Yb3SbI2Br in P4/mmm, No. 123 by hybrid DFT (HSE06) -> computed energy band gap 1.21 eV
Cr3Mn3S8 in R-3m, No. 166 by hybrid DFT (HSE06) -> computed energy band gap 0.00 eV